DFT results

Formula	Space group	Functional	Band gap Eg including spin-orbit coupling (r2SCAN) [eV]	observed
TlAgTeO3	Iba2	r2SCAN with spin–orbit coupling	2.46	-
silver antimony disulfide	Pnma	r2SCAN with spin–orbit coupling	1.44	AgSbS2 (phase not stated): band gap = 1.72 eV
PtGe3P2	P1	r2SCAN with spin–orbit coupling	0.18	-
C15H16N2OS	P2_1	r2SCAN with spin–orbit coupling	3.39	-
trirutile LiNbWO6	-	r2SCAN with spin–orbit coupling	2.84	-
SrCaSi	P4/nmm	r2SCAN with spin–orbit coupling	0.61	-
KPbIF2	Cmcm	r2SCAN with spin–orbit coupling	3.11	-
double perovskite Ba2YSbO6	Fm-3m	r2SCAN with spin–orbit coupling	4.76	-
C26H24N2O4	P-1	r2SCAN with spin–orbit coupling	3.85	-
Rb2(N3)Br	P4/mbm	r2SCAN with spin–orbit coupling	4.57	-
AgC3N2H6S	P-1	r2SCAN with spin–orbit coupling	3.44	-
PtAu2F8	P-1	r2SCAN with spin–orbit coupling	0.25	-